Simulation summary

[RPBE + transition-state theory with r²SCAN vibrations] Si vacancy in the terminating Si layer of C11b MoSi2(112), as-cleaved surface cell kept, top atoms shifted to the lowest minimum found (remark: the same calculation in r2SCAN missed its lab check on pure metals' adatoms; may depend on the cell's size; this form of the face wouldn't be stable in equilibrium; may not be converged with the cell's size): log10(δD_s / cm³ s⁻¹) at 100 °C across [11-1], stoichiometric crystal = -23.3, log10(δD_s / cm³ s⁻¹) at 300 °C across [11-1], stoichiometric crystal = -18.7, log10(δD_s / cm³ s⁻¹) at 400 °C across [11-1], stoichiometric crystal = -17.4